Formula, Case, Method, Remark, Result
α-cristobalite SiO2(101) terminated by 4.9 non-geminal single silanol groups per nm², "reaction O-SiH2(NEt2)* + H2O → O-SiH2(OH)* + HNEt2 (co-reactant's ligand exchange; following O-H* + SiH2(NEt2)2 → O-SiH2(NEt2)* + HNEt2; the grafted Si is bonded to one O of the surface), periodic surface cell, 1.63 nm²", HSE06-D3(BJ)//r2SCAN+rVV10, r2SCAN+rVV10 missed its lab check on barriers; the saddle covers only part of the step, activation energy with respect to the adsorbed reactant 0.64 eV; transition state energy with respect to the isolated reactants -0.06 eV; ΔE‡_rev (adsorbed products) 1.05 eV; effective energy barrier including the desorption step (largest climb from any state to any later state) 0.90 eV
"clean strained-Si (001) surface (2×1, +3.0% in-plane strain)", "reaction BH3(g) → BH2* + H* (dissociative adsorption) at the two atoms of one dimer (bare Si and bare Si), periodic surface cell, 2.51 nm²", RPBE//r2SCAN+rVV10, r2SCAN+rVV10 missed its lab check on barriers, activation energy with respect to the adsorbed reactant 0.07 eV; transition state energy with respect to the isolated reactants -1.66 eV; reverse barrier 0.03 eV